Si-H bond cleavage in Si(SiH3)(SnH3)(OH)-H (a cluster model of SiGeSn) by F⁻ in aqueous solution, 3 further explicit waters, etchant at 1 mol/L, associative path / LC-ωPBE-D3(BJ)/SMD//B3LYP-D4 (remark: this method missed its lab check; the change with temperature is unreliable) / log10 of the per-bond transition state theory rate in s⁻¹ at 80 °C in 1 M etchant: -2.9
Zr(OH)3–OZr(OH)3 + H3O⁺(aq) (Zr–O acid hydrolysis, ZrO2 cluster model), no further explicit waters, etchant at 1 mol/L, hydrolysis / ωB97M-V/C-PCM//B3LYP-D4 (remark: this method missed its lab check; the change with temperature is unreliable; the metal has fewer neighbors than in many solids, so may react far more easily than its film; the metal may hold too few waters; with so few waters the barrier may be far off; ωB97M-V's barriers on metals are below measured ones; forms with a further bridge, which can be much lower, were left out) / log10 of the per-bond transition state theory rate in s⁻¹ at 80 °C in 1 M etchant: -1.8 / log10 of the per-bond transition state theory rate in s⁻¹ at 160 °C in 1 M etchant: 0.8
aqueous oxidation of the Si-Si bond of Si(OH)-Si at a corner of a ten-atom cage cut from silicon and capped with H, as on a (111) face (a cluster model of silicon) by peracetic acid with HF, 3 further explicit waters, etchant at 1 mol/L, its parts already together, multistep oxidation / PBE0-D3(BJ)/SMD//B3LYP-D4 (remark: this method missed its lab check; the change with temperature is unreliable) / log10 k (Eyring, per bond, k in s⁻¹, 80 °C, 1 M preassociated etchant): -0.2
HF-induced splitting of In(OH)2(H2O)-OIn(OH)2(H2O) (In2O3 model cluster) at its In–O bond with H3O⁺ as co-reactant under aqueous conditions, 3 further explicit waters, etchant at 1 mol/L, its parts already together, a path on which the metal first binds the new group / ωB97M-V/C-PCM//B3LYP-D4 (remark: this method missed its lab check; the change with temperature is unreliable; a structure keeps a stray imaginary mode; the metal has fewer neighbors than in many solids, so may react far more easily than its film; the metal may hold too few waters; ωB97M-V's barriers on metals are below measured ones; forms with a further bridge, which can be much lower, were left out) / log10 k (Eyring, per bond, k in s⁻¹, 80 °C, 1 M preassociated etchant): 2.8
aqueous cleavage of the Si-C bond of Si(OH)2F-CH2SiH3 (a cluster model of SiC or SiCO) by water (helped by NH3), 3 further explicit waters, etchant at 1 mol/L, associative path / r²SCAN-D4/SMD//B3LYP-D4 (remark: this method missed its lab check; the change with temperature is unreliable) / log10 of the per-bond transition state theory rate in s⁻¹ at 80 °C in 1 M etchant: -6.0
the aqueous cleavage of the Hf-O bond of Hf(OH)3-OHf(OH)3 (a cluster model of HfO2) by water, 2 further explicit waters, in pure water, hydrolysis / r²SCAN-D4/SMD//B3LYP-D4 (remark: this method missed its lab check; the change with temperature is unreliable; the metal has fewer neighbors than in many solids, so may react far more easily than its film; the metal may hold too few waters; ωB97M-V's barriers on metals are below measured ones; forms with a further bridge, which can be much lower, were left out) / log10 of the per-bond transition state theory rate in s⁻¹ at 80 °C in pure H2O: 5.9 / log10 of the per-bond transition state theory rate in s⁻¹ at 160 °C in pure H2O: 7.2
the aqueous oxidation of the Si-Si bond of Si(OH)2-Si on an edge of a ten-atom cage cut from silicon and capped with H, as on a (100) face (a cluster model of silicon) by H2O2 with F⁻, 3 further explicit waters, etchant at 1 mol/L, its parts already together, multistep oxidation / PBE0-D3(BJ)/SMD//B3LYP-D4 (remark: this method missed its lab check; the change with temperature is unreliable) / log10 k (Eyring, per bond, k in s⁻¹, 80 °C, 1 M preassociated etchant): 3.2
reaction Sn(OH)3-OSn(OH)3 + HO2⁻ (aq, Sn-O cleavage, anion O-O bond kept, SnO2 cluster model), 3 further explicit waters, etchant at 1 mol/L, a path on which the metal first binds the new group / PBE0-D3(BJ)/SMD//B3LYP-D4 (remark: this method missed its lab check; the change with temperature is unreliable; rough, as its top isn't a saddle; the metal has fewer neighbors than in many solids, so may react far more easily than its film; the metal may hold too few waters; ωB97M-V's barriers on metals are below measured ones; forms with a further bridge, which can be much lower, were left out) / log10 of the per-bond transition state theory rate in s⁻¹ at 80 °C in 1 M etchant: 6.9
hydrolytic Si–N scission mediated by aqueous H3PO4 in a Si(NHSiH3)2F-NHSiH3 cluster representing silicon nitride, 3 further explicit waters, etchant at 1 mol/L, associative path / r²SCAN-D4/SMD//B3LYP-D4 (remark: this method missed its lab check; ωB97M-V's Si-N barriers are far below those from measured etch rates) / log10 of the per-bond transition state theory rate in s⁻¹ at 25 °C in 1 M etchant: 2.7
cleavage of the Ge–Si bond by HF in water for the Ge(SiH3)(OH)2-SiH3 cluster model of SiGe, 2 further explicit waters, etchant at 1 mol/L, direct path with no adduct / LC-ωPBE-D3(BJ)/SMD//B3LYP-D4 (remark: this method missed its lab check; the change with temperature is unreliable; ωB97M-V's barriers for Ge and SiGe are far above those from measured etch rates) / log10 of the per-bond transition state theory rate in s⁻¹ at 80 °C in 1 M etchant: -14.3
aqueous-phase H2PO4⁻ attack cleaving the Si–O linkage of a Si(OH)3-OAs(OH)2 cluster representing arsenic-doped oxide, 3 further explicit waters, etchant at 1 mol/L, associative path / PBE0-D3(BJ)/SMD//B3LYP-D4 (remark: this method missed its lab check; the change with temperature is unreliable) / log10 of the per-bond transition state theory rate in s⁻¹ at 80 °C in 1 M etchant: 3.9 / log10 of the per-bond transition state theory rate in s⁻¹ at 160 °C in 1 M etchant: 3.6
the aqueous cleavage of the In-P bond of In(OH)2(H2O)-PH2 (a cluster model of InP) by OH⁻, no further explicit waters, etchant at 1 mol/L, hydrolysis / DLPNO-CCSD(T)/CBS//B3LYP-D4 plus ωB97M-V/SMD solvation (remark: this method missed its lab check; the change with temperature is unreliable; the metal has fewer neighbors than in many solids, so may react far more easily than its film; the metal may hold too few waters; with so few waters the barrier may be far off; ωB97M-V's barriers on metals are below measured ones) / log10 of the per-bond transition state theory rate in s⁻¹ at 80 °C in 1 M etchant: -2.8
Si–N bond cleavage in the silicon nitride cluster model Si(OH)F2-NHSiH3 by F⁻ with NH4⁺ in aqueous solution, 3 further explicit waters, etchant at 1 mol/L, its parts already together, associative path / PBE0-D3(BJ)/SMD//B3LYP-D4 (remark: this method missed its lab check; the change with temperature is unreliable; ωB97M-V's Si-N barriers are far below those from measured etch rates) / log10 k (Eyring, per bond, k in s⁻¹, 80 °C, 1 M preassociated etchant): 7.0
wet-etch step in which aqueous HF2⁻ breaks the Si-O bond of the SiO2 cluster model SiF3-OSiH3, 3 further explicit waters, etchant at 1 mol/L, associative path / DLPNO-CCSD(T)/CBS//B3LYP-D4 plus ωB97M-V/SMD solvation (remark: this method missed its lab check; the change with temperature is unreliable) / log10 of the per-bond transition state theory rate in s⁻¹ at 80 °C in 1 M etchant: 8.0
aqueous cleavage of the Ge-O bond of GeH2(GeH3)-OH (a cluster model of germanium) by F⁻, 3 further explicit waters, etchant at 1 mol/L, associative path / ωB97M-V/SMD//B3LYP-D4 (remark: this method missed its lab check; the change with temperature is unreliable; rough, as its top isn't a saddle) / log10 of the per-bond transition state theory rate in s⁻¹ at 80 °C in 1 M etchant: -0.9
the aqueous cleavage of the In-As bond of In(OH)2(H2O)-AsH2 (a cluster model of InAs) by HF, no further explicit waters, etchant at 1 mol/L, a path on which the metal first binds the new group / DLPNO-CCSD(T)/CBS//B3LYP-D4 plus ωB97M-V/SMD solvation (remark: this method missed its lab check; the change with temperature is unreliable; the metal has fewer neighbors than in many solids, so may react far more easily than its film; the metal may hold too few waters; ωB97M-V's barriers on metals are below measured ones) / log10 of the per-bond transition state theory rate in s⁻¹ at 80 °C in 1 M etchant: -5.8
the aqueous cleavage of the Si-N bond of Si(OH)3-NHSiH3 (a cluster model of silicon nitride) by H3PO4, 1 further explicit water, etchant at 1 mol/L, associative path / r²SCAN-D4/SMD//B3LYP-D4 (remark: this method missed its lab check; the change with temperature is unreliable; ωB97M-V's Si-N barriers are far below those from measured etch rates) / log10 of the per-bond transition state theory rate in s⁻¹ at 80 °C in 1 M etchant: 6.9 / log10 of the per-bond transition state theory rate in s⁻¹ at 160 °C in 1 M etchant: 6.2
Ge-Ge bond oxidation by aqueous peracetic acid (Ge cluster model Ge(GeH3)(OH)2-GeH3), 3 further explicit waters, etchant at 1 mol/L, multistep oxidation / LC-ωPBE-D3(BJ)/SMD//B3LYP-D4 (remark: this method missed its lab check; B3LYP-D4 and ωB97M-V disagree, so the saddle may be misplaced; ωB97M-V's barriers for Ge and SiGe are far above those from measured etch rates) / log10 of the per-bond transition state theory rate in s⁻¹ at 25 °C in 1 M etchant: -9.4
cleavage of the Ge–Si bond by HF in water for the GeH2(SiH3)-SiH3 cluster model of SiGe, no further explicit waters, etchant at 1 mol/L, direct path with no adduct / DLPNO-CCSD(T)/CBS//B3LYP-D4 plus ωB97M-V/SMD solvation (remark: this method missed its lab check; the change with temperature is unreliable; ωB97M-V's barriers for Ge and SiGe are far above those from measured etch rates) / log10 of the per-bond transition state theory rate in s⁻¹ at 80 °C in 1 M etchant: -19.0
In–P oxidation by H2O2(aq) in InP modeled as the In(OH)2(H2O)-PH2 cluster, 3 further explicit waters, etchant at 1 mol/L, multistep oxidation / PBE0-D3(BJ)/SMD//B3LYP-D4 (remark: this method missed its lab check; B3LYP-D4 and ωB97M-V disagree, so the saddle may be misplaced; the metal has fewer neighbors than in many solids, so may react far more easily than its film; the metal may hold too few waters; ωB97M-V's barriers on metals are below measured ones) / log10 of the per-bond transition state theory rate in s⁻¹ at 25 °C in 1 M etchant: -5.7
the aqueous oxidation of the Si-H bond of SiH(SiH3)(OH)-H (a cluster model of silicon) by peracetic acid, 3 further explicit waters, etchant at 1 mol/L, multistep oxidation / PBE0-D3(BJ)/SMD//B3LYP-D4 (remark: this method missed its lab check; the change with temperature is unreliable) / log10 of the per-bond transition state theory rate in s⁻¹ at 80 °C in 1 M etchant: -0.6
aqueous cleavage of the Ti-N bond of Ti(OOH)(OH)2-NHTi(OH)3 (a cluster model of titanium nitride in peroxide) by F⁻, 3 further explicit waters, etchant at 1 mol/L, a path on which the metal first binds the new group / PBE0-D3(BJ)/SMD//B3LYP-D4 (remark: this method missed its lab check; the change with temperature is unreliable; the metal has fewer neighbors than in many solids, so may react far more easily than its film; the metal may hold too few waters; ωB97M-V's barriers on metals are below measured ones; forms with a further bridge, which can be much lower, were left out) / log10 of the per-bond transition state theory rate in s⁻¹ at 80 °C in 1 M etchant: 4.8
H3PO4-mediated splitting of the Ti–O bond in the TiF3-OSi(OH)3 cluster model of titanium silicate in aqueous media, 3 further explicit waters, etchant at 1 mol/L, a path on which the metal first binds the new group / ωB97M-V/C-PCM//B3LYP-D4 (remark: this method missed its lab check; the change with temperature is unreliable; the metal has fewer neighbors than in many solids, so may react far more easily than its film; the metal may hold too few waters; ωB97M-V's barriers on metals are below measured ones; forms with a further bridge, which can be much lower, were left out) / log10 of the per-bond transition state theory rate in s⁻¹ at 80 °C in 1 M etchant: 4.2 / log10 of the per-bond transition state theory rate in s⁻¹ at 160 °C in 1 M etchant: 5.7
the aqueous cleavage of the Si-Si bond of Si(OH)3-SiH2PH2 (a cluster model of phosphorus-doped silicon) by F⁻, 3 further explicit waters, etchant at 1 mol/L, associative path / r²SCAN-D4/SMD//B3LYP-D4 (remark: this method missed its lab check; the change with temperature is unreliable) / log10 of the per-bond transition state theory rate in s⁻¹ at 80 °C in 1 M etchant: 4.7
the aqueous cleavage of the Si-O bond of Si(OSiH3)(OH)2-OH (a cluster model of SiO2) by HF2⁻ with NH4⁺, 3 further explicit waters, etchant at 1 mol/L, its parts already together, associative path / r²SCAN-D4/SMD//B3LYP-D4 (remark: this method missed its lab check; the change with temperature is unreliable) / log10 k (Eyring, per bond, k in s⁻¹, 80 °C, 1 M preassociated etchant): 5.5
aqueous-phase Si–O bond scission in the SiO2 model cluster Si(OSiH3)3-OH by H2O with the assistance of H2PO4⁻, 3 further explicit waters, etchant at 1 mol/L, associative path / PBE0-D3(BJ)/SMD//B3LYP-D4 (remark: this method missed its lab check; the change with temperature is unreliable) / log10 of the per-bond transition state theory rate in s⁻¹ at 80 °C in 1 M etchant: 2.5 / log10 of the per-bond transition state theory rate in s⁻¹ at 160 °C in 1 M etchant: 2.4
the aqueous oxidation of the Si-Si bond of SiH2(SiH3)-SiH3 (a cluster model of silicon) by H2SO5, 3 further explicit waters, etchant at 1 mol/L, its parts already together, one-step oxidation / r²SCAN-D4/SMD//B3LYP-D4 (remark: this method missed its lab check; another saddle is lower in this method) / log10 k (Eyring, per bond, k in s⁻¹, 25 °C, 1 M preassociated etchant): -2.9
Si–N bond-breaking step in the wet etching of SiCN (modeled by the Si(CH3)2(NH2)-NHSiH3 cluster) by aqueous HF with H3PO4, 3 further explicit waters, etchant at 1 mol/L, its parts already together, associative path / LC-ωPBE-D3(BJ)/SMD//B3LYP-D4 (remark: this method missed its lab check; the change with temperature is unreliable; ωB97M-V's Si-N barriers are far below those from measured etch rates) / log10 k (Eyring, per bond, k in s⁻¹, 80 °C, 1 M preassociated etchant): 7.8 / log10 k (Eyring, per bond, k in s⁻¹, 160 °C, 1 M preassociated etchant): 8.8
Ge–Si bond cleavage in GeH2(SiH3)-SiH3 (a cluster model of SiGe) by F⁻ in aqueous solution, 2 further explicit waters, etchant at 1 mol/L, direct path with no adduct / DLPNO-CCSD(T)/CBS//B3LYP-D4 plus ωB97M-V/SMD solvation (remark: this method missed its lab check; the change with temperature is unreliable; ωB97M-V's barriers for Ge and SiGe are far above those from measured etch rates) / log10 of the per-bond transition state theory rate in s⁻¹ at 80 °C in 1 M etchant: -13.9
water attack on cluster-modeled SiGe (Si(GeH3)(OH)2-GeH3) with Si-Ge bond rupture in aqueous solution, 4 further explicit waters, in pure water, associative path / r²SCAN-D4/SMD//B3LYP-D4 (remark: this method missed its lab check; the change with temperature is unreliable; ωB97M-V's barriers for Ge and SiGe are far above those from measured etch rates) / log10 of the per-bond transition state theory rate in s⁻¹ at 80 °C in pure H2O: 2.8 / log10 of the per-bond transition state theory rate in s⁻¹ at 160 °C in pure H2O: 2.9
the aqueous cleavage of the Si-Si bond of SiF3-SiH3 (a cluster model of silicon) by OH⁻ with N(CH3)4⁺, 3 further explicit waters, etchant at 1 mol/L, its parts already together, associative path / LC-ωPBE-D3(BJ)/SMD//B3LYP-D4 (remark: this method missed its lab check; the change with temperature is unreliable) / log10 k (Eyring, per bond, k in s⁻¹, 80 °C, 1 M preassociated etchant): -1.1
wet-etch step in which aqueous HF2⁻ breaks the Si-O bond of the SiO2 cluster model Si(OH)3-OSi(OSiH3)3, 3 further explicit waters, etchant at 1 mol/L, associative path / PBE0-D3(BJ)/SMD//B3LYP-D4 (remark: this method missed its lab check; the change with temperature is unreliable) / log10 of the per-bond transition state theory rate in s⁻¹ at 80 °C in 1 M etchant: 2.6